- beta-Ga2O3 [C2/m], Zr–Ca defect pair (ZrGa–CaGa), charge 0, on the Ga site with 6 O at 1.94 to 2.07 Å, atom: Ca with 6 O at 2.16 to 2.35 Å, part of the defect: PBEsol ΔSCF on r2SCAN geometries (remark: such values missed their lab check, which had only other elements) Ca 2p core-level shift with respect to Ca_Ga in the -1 charge state 0.49 eV
- the aqueous oxidation of the Ge-Si bond of Ge(SiH3)2(OH)-SiH3 (a cluster model of SiGe) by H2O2 with F⁻, 3 further explicit waters, etchant at 1 mol/L, its parts already together, multistep oxidation: LC-ωPBE-D3(BJ)/SMD//B3LYP-D4 (remark: this method missed its lab check) Gibbs energy of the fourth intermediate relative to the separated reactants (with the bond broken and nothing in its place, 25 °C) 62.2 kJ/mol, Gibbs energy of the fifth transition state relative to the separated reactants (Ge-O forms, O-O breaks and 3 H transfers, 25 °C) 99.8 kJ/mol, Gibbs free energy of the product complex relative to the separated reactants at 25 °C -415.4 kJ mol⁻¹
- Al2 Cu1 [I4/mcm], Mn_Cu + C_i defect complex, θ-phase, 96 lattice sites per supercell, pair distance 2.15 Å, sharing 2 host neighbours, C sitting next to 4 Al atoms: r2SCAN meta-GGA (remark: not checked against measurements; the functionals find different magnetic states) binding energy (positive for attraction) 0.430 eV
- amorphous In-Zn mixed oxide with a molar In-to-Zn ratio of 1:2, O atom (bonded to 4 Zn; 3.10 Å from the defect) at an O vacancy holding one H (charge +1; as H on metal; the missing O was bonded to 4 Zn; nearest metals Zn at 1.9 Å, Zn at 1.9 Å, Zn at 2.0 Å, Zn at 2.5 Å and Zn at 3.5 Å): r2SCAN meta-GGA (remark: not checked against measurements; a learned potential made the glass; without the cell's charged background, about 0.2 eV higher per unit of positive charge; with the core hole its sign may differ) O 1s binding energy shift in the initial-state approximation, relative to the O mean in the pristine film 0.73 eV, initial-state ΔBE(O 1s) vs. the same atom without the defect 0.15 eV
- amorphous In-Ga-Zn oxide (In:Ga:Zn = 5:1:6), Zn atom (bonded to 5 O; 3.63 Å from the defect) at an O vacancy holding one H (charge -1; as H on metal; the missing O was bonded to 1 In, 1 Ga and 2 Zn; nearest metals Ga at 1.5 Å, Zn at 1.9 Å, In at 2.0 Å, Zn at 2.7 Å and Zn at 2.8 Å): r2SCAN meta-GGA (remark: such values missed their lab check; a learned potential made the glass; it may ionize in a larger cell; metals trap two of the electrons, and in HSE06 such forms are almost never as stable as charge +1; the sign means little, as η is near 1) ⁶⁷Zn quadrupolar coupling constant C_Q 8.2 MHz, EFG tensor asymmetry 0.97
- gaseous ZnH(NH2), name: amidohydridozinc: binary-encounter-Bethe (BEB) theory on G0W0 levels//ωB97X-D3(BJ) (remark: not checked against measurements) σ_ion (total, electron impact, 10 eV) 0.0869 Å², σ_ion (total, electron impact, 12 eV) 0.395 Å², σ_ion (total, electron impact, 15 eV) 1.14 Å², σ_ion (total, electron impact, 20 eV) 2.40 Å², σ_ion (total, electron impact, 30 eV) 4.19 Å², σ_ion (total, electron impact, 50 eV) 5.77 Å²
- amorphous In-Ga-Zn-O (In:Ga:Zn = 1:4:1), Ga atom (bonded to 5 O; 2.87 Å from the defect) at interstitial H (charge -1; as H on metal; nearest metals Zn at 1.8 Å, In at 1.9 Å, Ga at 2.9 Å, Zn at 2.9 Å and In at 3.1 Å): LAK on r2SCAN geometries (remark: such values missed their lab check; a learned potential made the glass; usually not the lowest form at this charge) NQCC C_Q for Ga-71 22.0 MHz
- ligand-exchange intermediate for Hf(CH3)2Cl2(g) + Al(CH3)3(g) → Hf(CH3)3Cl(g) + Al(CH3)2Cl(g), singlet, not on the pathway, new bonds present alongside those to be cleaved: r2SCAN-D4//ωB97X-D3(BJ) (remark: not checked against measurements) relative enthalpy ΔH at 298 K (isolated reactants taken as zero) -52.0 kJ mol⁻¹
- (2×1)-reconstructed silicon (100) surface with one hydrogen atom bonded to each dimer atom, one impact of a neutral 15 eV Ar atom, θ = 0°, impact point 0.1 Å from the centre of the largest gap among the topmost atoms, trajectory 1.91 Å from Si 1.2 Å beneath the top and 0.15 Å from Si 2.5 Å beneath the top, T = 0 K: r2SCAN molecular dynamics (remark: not checked against measurements; one trajectory, not a mean) number of substrate bonds left broken 0.00
- Zr-doped PbTiO3 perovskite (6 Zr replacing Ti per 8 f.u.), monoclinic Cc, single special quasirandom structure at zero stress, pseudocubic axes a ≤ b ≤ c: DFT-LDA (remark: not checked against measurements; includes local shifts around the defects) mean Ti polar displacement ⟨ua⟩ 0.136 angstrom, site-averaged Ti polar displacement δb 0.136 angstrom, average Ti polar off-centering along c 0.231 angstrom
- diffusion of the pair of substitutional Zn and a vacancy on Al sites along the Σ5 (310)[001] symmetric tilt grain boundary in CsCl-type IrAl: r2SCAN meta-GGA (remark: not checked against measurements) barrier height for diffusive migration along [001] 1.09 eV, barrier height for diffusive migration along [1-30] 4.17 eV, lowest activation energy for migration along the boundary minus that in the bulk -1.49 eV, migration barrier in the easiest direction minus the bulk's, plus the segregation energy -1.05 eV
- interstitial H in non-crystalline In-Ga oxide of metal ratio In:Ga = 1:5, 180-atom supercell, sample 3: DD-PBE0 + transition-state theory with r2SCAN prefactors (remark: a learned potential made the glass; the activation energy is too high, to judge by measurements) log10 of the diffusion pre-exponential factor D0 in cm²/s, charge state +1, 100 to 400 °C -0.9
- SiH4(a) → SiH3(a) + H(a) on Si-terminated t-MoSi2(112) predosed to a coverage of 4.8 Cl atoms/nm², periodic surface cell of 1.24 square nanometres: harmonic transition-state theory on rev-vdW-DF2 (remark: this method missed its lab check on clean surfaces' barriers; the surface itself rearranges; the layer rearranges into a higher form than its reference, and a lower one may exist; the saddle has no imaginary mode on a rigid slab) log10 kb (s⁻¹ per site, unit coverages) at 300 °C 6.7
- hydroxylated monoclinic ZrO2(001), with 7.5 bridging OH per nm², after adsorbing 3.7 HCl per nm², 1.07 nm² cell: r2SCAN+rVV10 (remark: from a provisional projection) mean ICOHP of the intact Zr–O back bonds before modification, for surface Zr bonded to 1 Cl of the added atoms -4.60 eV, mean ICOHP of remaining zirconium–oxygen back bonds after the modification at surface Zr attached to 1 added Cl -4.10 eV
- zircon-type HfSiO4, Ti–Al defect pair (TiHf–AlSi), charge +2, spin 3/2, about C1 symmetry, nucleus: Al with 4 O at 1.69 to 1.81 Å, part of the defect, 1.81 Å from the atom with the most spin: PBEsol on HSE06 geometries e²qQ/h of ²⁷Al -12.7 MHz, spin density integrated over the atom's Voronoi cell -0.004 electrons
- amorphous InGaZnO4 slab bearing 6.9 OH per square nanometer of surface, band of the In-O stretch of OH bonded to Ga and In (mixed with the skeletal bend at OH bonded to Ga and In; skeletal bend at Mo bonded to Cl and four O; one mode per cell) at the reacting site before the step O-H* + O-MoO2Cl* → (O)2MoO2* + HCl (earlier: MoO2Cl2 binds at O-H and loses Cl as HCl), slab model with a cell area of 1.2 nm²: rev-vdW-DF2 (remark: one small patch, and a learned potential made the glass) bond length averaged over the stretching bonds 2.193 angstrom
- clean Cu(110), ordered monolayer of the amine C6H7N (R-NH2 → RNH2*, R = phenyl), 4.46 molecules/nm², 2 per cell: rev-vdW-DF2 (remark: this kind of calculation missed its lab check; such tilts were far too large) average chain tilt angle with respect to the surface normal 33.5 °
- Si dangling bond (backed by three N) after S addition, near the interface of Si3N4 on the polar faces of GaN, 1.0 Å into amorphous Si3N4 from interface 2 (N face, (000-1), of GaN): TASK (remark: one site in one model; a metastable level in HSE06; a lower structure may be missing; the passivant also bonds to other atoms; its rebonding leaves an atom further out short of a bond; involves a charge at which the stack's own anions bond to each other; the same calculation in HSE06 missed its lab check) Fermi level position above the GaN VBM where the stable charge state changes between +1 and 0 1.76 eV
- amorphous In-Ga-Zn oxide (In:Ga:Zn = 2:3:1), In atom (bonded to 5 O and 1 H; to 6 O without the defect; 2.16 Å from the defect) at an O vacancy holding two H (charge +2; as one H on metal and a hydroxyl; the missing O was bonded to 1 In, 2 Ga and 1 Zn; nearest metals Ga at 1.8 Å, Ga at 2.3 Å, In at 2.4 Å, Zn at 2.8 Å and Ga at 3.4 Å): r2SCAN meta-GGA (remark: not checked against measurements; a learned potential made the glass; without the cell's charged background, about 0.2 eV higher per unit of positive charge; with the core hole its sign may differ) In 1s binding energy shift in the initial-state approximation, relative to the In mean in the pristine film 0.24 eV, initial-state ΔBE(In 1s) vs. the same atom without the defect 0.47 eV
- near-interface N vacancy in SiO2/GaN(1-100), 0.5 Å into the GaN from interface 1, at a site bonded to 3 Ga + 1 Si, Fermi level at the VBM of GaN, against N2 molecules: r2SCAN meta-GGA (remark: one site in one model; includes a wider rearrangement of the stack; not checked against measurements) defect formation energy E_f for q = +2 0.86 eV, defect formation energy E_f for q = +1 1.68 eV
- amorphous Ga-Zn mixed oxide with a molar Ga-to-Zn ratio of 5:1, O atom (bonded to 3 Ga at 1.85 to 1.97 Å), quenched structure 3, no defects: r2SCAN with semicore states (remark: such values missed their lab check; a learned potential made the glass) ¹⁷O quadrupole coupling C_Q (eQV_zz/h) 3.48 MHz
- interstitial H in amorphous In-Al oxide (In:Al = 2:1), charge -1, with H bonded to In at 1.74 Å, and 2.25 Å from the nearest O: r2SCAN meta-GGA (remark: a learned potential made the glass; this method's wavenumbers just missed their lab check) highest harmonic vibrational frequency of H 1689 cm^-1, net Bader charge of H -0.36 e
- 2H polytype of MoTe2 (P63/mmc) with rhenium replacing 12.5% of the molybdenum (1.6×10²¹ dopant atoms per cm³), bulk layered material, dopants in the neutral charge state, periodically repeated, pristine-host r2SCAN+rVV10 cell, C2v (mm2) point symmetry at the dopant site, without SOC: r2SCAN on r2SCAN+rVV10 geometries (remark: not checked against measurements; another form is close in energy, and other methods may prefer it) magnetic moment per dopant atom 0.97 Bohr magnetons, local magnetic moment of Re 0.43 Bohr magnetons, magnetic moment on the neighbours of Re -0.02 Bohr magnetons
- AlI2 adsorbed on Al-terminated NiAl(100): rev-vdW-DF2 (remark: this method missed its lab check; an adsorbate has partly split; some starts fell apart, so it may be short-lived) formation energy referenced to solid Al and gas-phase HI and H2 -3.94 eV
- clean Ru(0001), ordered monolayer of the alkyne C12H5F17 (R-C≡CH → RCC* + ½ H2, R = 1H,1H,2H,2H-perfluorodecyl), 2.65 molecules/nm², 1 per cell: rev-vdW-DF2 (remark: this kind of calculation missed its lab check) z_max(molecules) − z_max(uncoated surface), excluding H atoms 11.3 angstrom
- Si3H8 on the Si-terminated PtSi(011) surface (axes b < a < c) with a precoverage of 6.3 Cl per nm², periodic surface cell of 1.58 square nanometres: r2SCAN+rVV10//rev-vdW-DF2 (remark: the same calculation in rev-vdW-DF2 missed its lab check on clean surfaces) binding energy to the surface (negative if bound) -0.37 eV, weakening of adsorption relative to the clean surface (positive if weaker) 0.15 eV
- InGaZnO4 (R3m) with Nb on 4% of the Ga sites (4.9×10²⁰ cm⁻³), crystal with Ga and Zn in separate layers, periodic array of neutral dopants, at the undoped r2SCAN lattice, site symmetry m, no spin-orbit coupling: r2SCAN meta-GGA (remark: not checked against measurements) doped-to-undoped band velocity ratio at the Fermi surface, corrected for supercell band folding 0.98, Fermi-surface spectral weight of the unfolded band 98 %, relative Nb weight in the band's Fermi-surface states 0.5 %, Fermi-surface band character from the original atom on the dopant site, before substitution 0.6 %
- amorphous Ga-Zn oxide (Ga:Zn = 1:1), Zn atom (bonded to 3 O and 1 H; to 4 O without the defect; 1.95 Å from the defect) at an O vacancy holding two H (charge +2; as one H on metal and a hydroxyl; the missing O was bonded to 2 Ga and 1 Zn; nearest metals Ga at 1.8 Å, Zn at 2.2 Å, Ga at 2.9 Å, Zn at 3.1 Å and Ga at 3.2 Å): r2SCAN meta-GGA (remark: not checked against measurements; a learned potential made the glass; without the cell's charged background, about 0.2 eV higher per unit of positive charge; with the core hole its sign may differ) Zn 1s binding energy shift in the initial-state approximation, relative to the Zn mean in the pristine film 0.92 eV, initial-state ΔBE(Zn 1s) vs. the same atom without the defect 0.74 eV
- the aqueous equilibrium [Mg(C2H3O2)(H2O)5]⁺ ⇌ [Mg(C2H3O2)(OH)(H2O)4] + H⁺, ligand, in any protonation state: acetate: LC-ωPBE-D3(BJ)/SMD//B3LYP-D4 with no outer waters and a literature proton hydration energy (remark: the same calculation in ωB97M-V/SMD missed its lab check; the method's mean absolute error on like measurements is 4.1 log units) acidity constant pK_a at 25 °C 16.0
- C-type La2O3, Ta interstitial (Ta_i): HSE06 hybrid DFT (remark: a lower state may be missing; spin-orbit coupling matters here, and is left out; less sure for a partly filled d or f shell; r2SCAN misplaces the host's 4f levels; an unsure finite-size correction; a charge may not be stable; the host's gap may be too narrow; this method missed its lab check) (5+/4+) transition level above the valence band 3.26 eV, (5+/4+) transition level below the conduction band 1.68 eV
- α-cristobalite SiO2(101) with 4.9 single silanols per nm², N atom (in C4H12N2Sb; bonded to 2 C and Sb; one of 2 alike) of the adsorbed product of the step O-H* + Sb(NMe2)3 → O-Sb(NMe2)2* + HNMe2, coverage 0.61 per nm²: r2SCAN on r2SCAN+rVV10 geometries (remark: the product may have lower forms; less sure, as electrons probably drifted into a level that the hole pulls down) Bader charge on core-ionised N, counting the hole's positive charge -1.20 e, ΔN_Bader of the adsorbate (core-hole state minus ground state, overestimates charge transfer) 0.12
- alpha-Al2O3, Zn–Ge defect pair (ZnAl–GeAl), charge +1, spin 1/2, about C1 symmetry, nucleus: O with 3 Al at 1.86 to 1.96 Å and 1 Zn at 2.08 Å, with the most spin: r2SCAN on HSE06 geometries quadrupolar coupling constant χ of oxygen-17 -2.77 MHz, spin density integrated over the atom's Voronoi cell 0.183 electrons